Task: estimate the r2SCAN result for Zr3Ni6Al2 (Im-3m, #229).
Answer: 11 component of the elastic stiffness tensor in Voigt notation 237 GPa, 12 component of the elastic stiffness tensor in Voigt notation 118 GPa and 44 component of the elastic stiffness tensor in Voigt notation 101 GPa